Computed values

DFT-PBEsol run on Mg2CdO3 (P-3m1, no. 164), P dopant on an O site (P_O) (next to 3 Cd and 3 Mg), on 1 of 12 sublattice sites (remark: doubtful) finished: total spin moment m_s of the cell = 0.366 μB, largest local spin magnetic moment μ_spin = 0.103 μB
DFT-PBE run on Zr3Ta2C5 (R-3m) finished: C33 = 490.7 GPa, C44 = 208.1 GPa, ν_H = 0.206, longitudinal wave velocity of the polycrystalline aggregate = 7.394 km s⁻¹, v_t (polycrystal) = 4.497 km s⁻¹, elastic Debye temperature θ_D = 642.0 K
PBE+D3(BJ) run on CdCl2 (R-3m), sheet, 2 layers finished: EA = 4.2 eV
DFT-PBEsol run on Ga2NAs (C2/m, no. 12), (110) face, 3.4 Å thick film finished: nearest-neighbor distance averaged over all atoms = 1.870 Å, distance between the top and bottom atomic planes of the slab = 2.363 Å, shortest nearest-neighbor distance = 1.857 Å
DFT-PBEsol run on In5N2As3 (R3m, no. 160), (11-20) face, 7.9 Å thick film finished: nearest-neighbor distance averaged over all atoms = 2.316 Å, distance between the top and bottom atomic planes of the slab = 7.238 Å, shortest nearest-neighbor distance = 2.086 Å
RPBE run on GeSiO4 (I41md, no. 109), (110) face, 6.5 Å thick film finished: theoretical smallest valence-to-conduction band gap at the same k-point = 2.466 eV
DFT-PBEsol run on ZrTa3C4 (Pm-3m, no. 221), neutral missing Ta atom (v_Ta), 32-site supercell, all Δμ = 0 relative to the elemental phases finished: formation energy = 5.2 eV
PBE+D3(BJ) run on SnSiS4 (P-4m2, no. 115), Br dopant on a S site (Br_S) (next to 2 Si), on 1 of 16 sublattice sites (remark: doubtful) finished: substitutional energy = 0.9 eV
RPBE run on Ag (elemental silver), thin (0001)-oriented layer, ~7 Å thick, outermost Ag replaced by Cu finished: work function = 4.3 eV
DFT-PBEsol run on Sr11In3Al4 (Fm-3m) finished: near-Fermi-level density of states (DOS, window half-width ≈ 0.4 eV) = 0.770 states/eV per atom
PW91 run on Ge (germanium), neutral Ge vacancy (v_Ge), 54-site supercell, all Δμ = 0 relative to the elemental phases (remark: doubtful: it includes the strain energy of another functional's geometry) finished: formation energy = 1.5 eV [lab value: Ge (diamond cubic, Fd-3m): vacancy formation energy 2 eV (approximate, charged vacancies, quenching)]
DFT-PBEsol run on B1 magnesium telluride, (110) face, 4.2 Å thick film finished: ionisation energy = 4.9 eV